DFT results

Compound & System & Theory & Remark & QCC C_Q for Zn-67 [MHz] \\
\hline
low-density a-InGaZnO$_4$ model with ρ = 5.53 g·cm⁻³ & Zn atom (bonded to 4 O; 3.21 Å from the defect) at an O vacancy holding two H (charge +2; as one H on metal and a hydroxyl; the missing O was bonded to 1 In, 1 Ga and 1 Zn; nearest metals Zn at 1.9 Å, In at 2.1 Å, Ga at 2.7 Å, Zn at 3.4 Å and Zn at 3.4 Å) & LAK on r²SCAN geometries & such values missed their lab check; a learned potential made the glass & 7.2 \\